Computed values

NaAgBi2S4 (R-3m)
functional: PBEsol, harmonic
silver mean force constant ⟨F⟩ calculated with PBEsol: 34 N/m